DFT results

formula & symmetry & method & K_0 [GPa] \\
\hline
orthorhombic La3ScGa2 & Ibam & r2SCAN & 46 \\
monoclinic Ag2GaTe3 & Cc & r2SCAN+rVV10 & 50 \\